Simulation summary

[PET-OMat-S (machine-learned potential)] Co₃Mn₂Ru₂Ni (P-4m2) (remark: without LO-TO splitting): highest zone-center phonon frequency = 247 cm⁻¹